Simulation summary

[r2SCAN meta-GGA] hexagonal CaCo2Ga3 intermetallic [No. 191]: calculated band gap = 0.0 eV
[HSE06 hybrid DFT] monoclinic rubidium lanthanum uranium selenide (Rb2La2USe6) [No. 12]: calculated band gap = 2.6 eV
[HSE06 hybrid DFT] monoclinic sodium iron palladium oxide (Na3Fe2PdO6) [No. 12]: calculated band gap = 2.7 eV
[HSE06 hybrid DFT] tetragonal rubidium thulium telluride (RbTmTe4) [No. 125] (remark: 4f levels left out): calculated band gap = 0.6 eV
[HSE06 hybrid DFT] CsBiBe2Cl8 [R-3]: calculated band gap = 4.6 eV
[HSE06 hybrid DFT] triclinic Ag8GeTe6 [No. 1]: calculated band gap = 0.4 eV [lab value: Ag8GeTe6 (F-43m): optical gap = 0.43 eV (293 K, absorption edge)]
[HSE06 hybrid DFT] cubic actinium copper nickel oxide (Ac2CuNiO6) [No. 225]: calculated band gap = 0.0 eV
[HSE06 hybrid DFT] orthorhombic C17H14O3 [No. 36]: calculated band gap = 3.7 eV
[r2SCAN meta-GGA] tetragonal yttrium scandium zirconium oxide (YSc2ZrO) [No. 123]: calculated band gap = 0.0 eV
[r2SCAN meta-GGA] Sr3Pt8Ga [R3m]: calculated band gap = 0.0 eV
[HSE06 hybrid DFT] monoclinic titanium nickel palladium arsenide (Ti3NiPd3As4) [No. 6]: calculated band gap = 0.0 eV
[r2SCAN meta-GGA] Y2Ni3Si2 [C2/m]: calculated band gap = 0.0 eV
[HSE06 hybrid DFT] RaPoI [Immm]: calculated band gap = 0.9 eV
[r2SCAN meta-GGA] orthorhombic LaTi2Sn intermetallic [No. 63]: calculated band gap = 0.0 eV
[r2SCAN+rVV10] AgCl2F2 [P4/mbm]: calculated band gap = 0.7 eV
[HSE06 hybrid DFT] Ca2SiS4 [Pnma]: calculated band gap = 4.2 eV
[HSE06 hybrid DFT] CH3NH3SnCl3 [Pm]: calculated band gap = 2.8 eV
[HSE06 hybrid DFT] monoclinic strontium actinium uranium nitride (Sr3Ac2UN6) [No. 12]: calculated band gap = 1.9 eV
[r2SCAN meta-GGA] tetragonal Sr2PdPt4Sn3 intermetallic [No. 115]: calculated band gap = 0.0 eV
[GW (G0W0@r2SCAN)] orthorhombic magnesium mercury selenide (MgHg2Se3) [No. 44]: calculated band gap = 1.1 eV
[r2SCAN meta-GGA] BaIr5Si3 [Cmcm]: calculated band gap = 0.0 eV
[HSE06 hybrid DFT] monoclinic potassium thallium bromide (K5TlBr6) [No. 12]: calculated band gap = 5.0 eV
[r2SCAN meta-GGA] Pr2Re3B6 [C2/c] (remark: 4f levels left out): calculated band gap = 0.0 eV
[HSE06 hybrid DFT] monoclinic sodium lead lanthanum bromide (NaPb2LaBr8) [No. 10]: calculated band gap = 4.0 eV